Calculated properties

## RuOs$_{3}$P$_{2}$O$_{10}$ (C2/m)
N12 results
density of states within about 0.4 eV of the Fermi level: 0.182 states/eV per atom

## Ti2CGe MAX phase (P63/mmc), neutral C vacancy, 32-atom cell
LDA results
density of states within about 0.4 eV of the Fermi level: 0.515 states/eV per atom

## Po$_{2}$S$_{3}$O (Pn-3m)
LDA results
density of states within about 0.4 eV of the Fermi level: 0.332 states/eV per atom
highest zone-centre vibration of the computed cell: 301.1 cm⁻¹

## ordered Sr$_{2}$InAu$_{3}$Sn$_{0.5}$Ge$_{3.5}$ (I-42m)
PBEsol results
density of states within about 0.4 eV of the Fermi level: 0.291 states/eV per atom
energy of mixing from Sr2InAu3Sn4 and Sr2InAu3Ge4 in the P-4m2 structure: 1.235 meV/atom

## NbRh3 (Pm-3m)
vdW-DF-cx results
density of states within about 0.4 eV of the Fermi level: 0.611 states/eV per atom

## CsRbHgF6 (P3m1, no. 156), neutral oxygen interstitial, 27-atom supercell
N12 results
density of states within about 0.4 eV of the Fermi level: 0.539 states/eV per atom

## Mn$_{2}$PtNi$_{9}$ (Cmmm)
r2SCAN results
density of states within about 0.4 eV of the Fermi level: 0.828 states/eV per atom
spin polarisation near the Fermi level: -52.03 %
largest spin moment on one atom: 3.629 μB

## ordered Ta$_{0.5}$Nb$_{1.5}$Co$_{3}$Cu (Cm), neutral interstitial O atom (O$_\text{i}$), calculated in a cell of 36 atoms
PBEsol results
density of states within about 0.4 eV of the Fermi level: 1.148 states/eV per atom

## Mn$_{4}$FeNi$_{15}$ (P4/mmm)
HISS results
density of states within about 0.4 eV of the Fermi level: 0.264 states/eV per atom
spin polarisation near the Fermi level: -19.95 %
largest spin moment on one atom: 4.054 μB

## Sc$_{3}$Sb$_{2}$Te (P6$_{3}$/mmc), neutral Te self-interstitial (Te$_\text{i}$), calculated in a cell of 48 atoms
HISS results
density of states within about 0.4 eV of the Fermi level: 0.297 states/eV per atom

## V$_{2}$MoCr (P4/mmm), neutral vanadium vacancy (Vac$_\text{V}$), calculated in a cell of 32 atoms
PBEsol results
density of states within about 0.4 eV of the Fermi level: 0.931 states/eV per atom

## TiRu$_{4}$Al$_{3}$ (I4/mmm), neutral Al vacancy (V$_\text{Al}$) (site 1 of 2), calculated in a cell of 32 atoms
rev-vdW-DF2 results
density of states within about 0.4 eV of the Fermi level: 0.807 states/eV per atom

## CoNi$_{14}$Cu (Amm2), neutral Ni vacancy (V$_\text{Ni}$) (site 2 of 7), calculated in a cell of 48 atoms
r2SCAN results
density of states within about 0.4 eV of the Fermi level: 1.149 states/eV per atom
spin polarisation near the Fermi level: -73.74 %
net spin moment of the cell: 34.65 μB
largest spin moment on one atom: 2.052 μB

## Zr$_{3}$AlC$_{2}$ MAX phase, Ge at the C position (Ge$_\text{C}$), 6.25% Ge doping
HSE06 results
density of states within about 0.4 eV of the Fermi level: 0.225 states/eV per atom

## LaNiSb$_{2}$ (P4/nmm)
PBEsol results
density of states within about 0.4 eV of the Fermi level: 0.629 states/eV per atom

## Hf$_{3}$Ge$_{2}$ (P4/mbm), Cr at the Ge position (Cr$_\text{Ge}$), 1 of 12 replaced
PBEsol results
density of states within about 0.4 eV of the Fermi level: 0.681 states/eV per atom